First-principles data

Formula  Symmetry  System  Method  Work function Φ [eV]
Ca5Ir3O12  P-62m  (11-20) surface, ending in 2 O over 2 Ca and O  r²SCAN  4.75
cubic SrBe₁₃  #226  (100) facet, terminated by a half-occupied layer of Sr, with 2 Be beneath  r²SCAN  2.93